We ran PBEsol on the (001) rock-salt lithium chloride surface (Fm-3m) (7.6-Å-thick slab) (remark: doubtful) and found that its shortest interatomic distance is 2.441 Å.
When the (110) surface of halite (table salt) (21.8-Å-thick slab) is calculated with PBEsol, the VBM depth below vacuum is 6.24 eV. In experiments on NaCl (Fm-3m), the ionisation energy is 8.54 eV (photoelectric threshold).
We ran LDA on a two-dimensional crystal of SnPbSe2Te (R3m) (layer count 2) and found that its computed Eg is 0.00 eV.
When the Sn_Bi defect (5-fold site) in β-bismuth(I) iodide (sublattice concentration 1/12) is calculated with PBE+D3 (remark: doubtful), the total magnetization of the cell is 0.500 μB and the maximum site-projected spin moment is 0.217 μB.
When GaAl4PSb4 (R3m) is calculated with PBEsol, the E_form is -0.15 eV atom⁻¹.
When the (11-20) AlInScN3 surface (P3m1) (7.9-Å-thick slab) is calculated with PBE, the average nearest-neighbor distance is 2.072 Å, the vertical distance between the film's topmost and bottommost nuclei is 6.645 Å and the shortest interatomic distance is 1.902 Å.
We ran PBEsol on the (010) surface of ScNb2VB4 (Amm2) (8.3 Å film) and found that its density of states within about 0.2 eV of the Fermi energy is 0.709 states/eV per atom.
When a (110)-cut slab of CoVSi (approximately 12 Å thick, indexed in the ordered unit cell, with Ti on the outermost Si sites) is calculated with LDA, the density of states within about 0.2 eV of the Fermi energy is 0.547 states/eV per atom and the maximum site-projected spin moment is 0.000 μB.
We ran LDA on the (111) bcc indium metal surface (8.6-Å-thick slab) (remark: doubtful) and found that its density of states within about 0.2 eV of the Fermi energy is 0.386 states/eV per atom.
We ran revTPSS on the (100) tetragonal AuCsBr3 surface (15.9-Å-thick slab) and found that its VBM depth below vacuum is 6.26 eV.
We ran PBEsol on Bi2Se (P-3m1) and found that its cell volume per atom is 30.0 Å3/atom.
We ran PBE+D3(BJ) on the (100) CdSb2 surface (Pna21) (22.7-Å-thick slab) and found that its electron affinity χ is 3.54 eV.